compound	case	functional	remark	binding energy to a neighbouring Nb vacancy (positive if they attract) [eV]	barrier to hop into a neighbouring Nb vacancy [eV]	activation energy of the vacancy hop relative to Nb's own (barrier difference less binding) [eV]
Y on Nb's site in amorphous NbN	mean over sites	RPBE on r2SCAN geometries	not checked against measurements; a learned potential made the glass; sites were chosen for an easy hop of the host's atom	0.40	0.58	-1.26